Compound & Case & Theory & Remark & Result \\
\hline
clean C(100)-(2×1) diamond with symmetric dimers & etch step CHF3(g) → CF2 (near the surface, with no covalent bond to it) + F (on 1 C) + H (on 1 C) (CHF3 breaking its C-F bond), in-plane cell area of 1.01 nm² & rev-vdW-DF2//r2SCAN+rVV10 & not checked against measurements; its electronic state is in doubt; other bonds change too; r2SCAN+rVV10's magnetism here may be an artefact & E$_{act}$ (adsorbed reactants → TS) 1.66 eV; TS energy relative to isolated reactants 1.44 eV; reverse barrier 2.07 eV; E$_a$,overall (largest value of later-state energy minus earlier-state energy) 1.66 eV \\
amorphous Ta$_2$O$_5$ with 4.7 OH groups per square nanometer & reaction O-H* + Ta(NtBu)(NEt2)3 → O-Ta(NtBu)(NEt2)2* + HNEt2 (first ligand exchange), surface supercell of 1.27 nm² & r2SCAN+rVV10 & this method missed its lab check on barriers; no saddle was found; one patch of a glass that a learned potential made; the barrier from the intact adsorbed state is unknown & activation energy relative to the initial point of the path 0.00 eV; overall energy barrier including desorption (largest rise from any state to a later one) 0.82 eV \\
otherwise clean AlSb(110) surface & reaction AsH3(g) + Cl* → AsH2* + HCl(g) (exchange with a surface group; the molecule's H atom bonds to the surface group's Cl atom, and the rest of the molecule stays on the surface) at a surface Al atom, adjacent Sb-H group, surface supercell of 1.61 nm² & HSE06-D3(BJ)//r2SCAN+rVV10 & not checked against measurements; a lower path may exist; no saddle was found; the barrier may be largely the molecule's release from another site & barrier height referenced to the adsorbed state 2.28 eV \\
clean TiN(100) & reaction CoCp(CO)2 → Co(C5H5)(CO)* + CO* (dissociative adsorption), surface supercell of 1.16 nm² & rev-vdW-DF2//r2SCAN+rVV10 & r2SCAN+rVV10 missed its lab check on barriers; its electronic state is in doubt & barrier height referenced to the adsorbed state 0.26 eV; overall kinetic barrier (largest cumulative energy climb between any state and a later one) 0.26 eV \\
otherwise clean GaAs(111)A 2×2 surface & reaction AsH2C(CH3)3(g) + CH3* → AsHC(CH3)3* + CH4(g) (exchange with a surface group; the molecule's H atom bonds to the surface group's C atom, and the rest of the molecule stays on the surface) at a surface Ga atom, adjacent As-H group, surface supercell of 1.66 nm² & ωB97M-V//r2SCAN+rVV10 & not checked against measurements & barrier height referenced to the adsorbed state 1.36 eV; E$_{TS}$ relative to separated reactants 0.42 eV; energy barrier of the reverse surface reaction, from adsorbed products 1.65 eV \\
(111) surface of silicon with every outermost atom terminated by a single chlorine atom & etch step (*Si)3SiCl + NH3(g) → (*Si)3Si(NH2) + HCl(g) (NH3 replacing Cl), in-plane cell area of 1.15 nm² & HSE06-D3(BJ)//r2SCAN+rVV10 with a ωB97M-V cluster correction & r2SCAN+rVV10 missed its lab check on barriers & E$_{act}$ (adsorbed reactants → TS) 1.05 eV; TS energy relative to isolated reactants 0.94 eV; backward activation energy E$_a$,b (adsorbed products as reference) 0.75 eV; overall energy barrier (largest increase from any state to a subsequent one, including desorption) 1.05 eV \\
amorphous phase of MgAl$_2$O$_4$ & reaction Al-O + HF → Al-F + H-O of one molecule with one Al-O bond, one site chosen for a low-lying TS, bond length 1.76 Å, attacked Al neighbors: 4 O, leaving O neighbors: 2 Al + 1 Mg, angles to the bond: 109°, 151° & r2SCAN+rVV10 & barely checked against measurements; a learned potential made the glass; other bonds change too; probably about 0.2 eV too low, to judge by coupled cluster on molecules; the search is unsure in glasses with a metal; includes the molecule's move from another atom, where it may react more easily; the attacked bond doesn't fully break; a higher saddle may lie on the way & barrier height from the molecule's lowest-energy configuration adjacent to the bond 0.12 eV \\
low-cristobalite SiO$_2$(101) carrying 4.9 single (Q³) SiOH groups per 100 Å² & reaction O-SiH2(OH)* + H2O → O-SiH(OH)2* + H2 (co-reactant's ligand exchange; following O-H* + SiH2(NEt2)2 → O-SiH2(NEt2)* + HNEt2 and then O-SiH2(NEt2)* + H2O → O-SiH2(OH)* + HNEt2; the grafted Si is bonded to one O of the surface), simulation cell of area 1.63 nm² & r2SCAN+rVV10 & this method missed its lab check on barriers; a higher saddle may lie on the way & E$_{act}$ (adsorbed reactants → TS) 1.39 eV; TS energy relative to isolated reactants 0.62 eV; reverse energy barrier from the product state before desorption 1.96 eV \\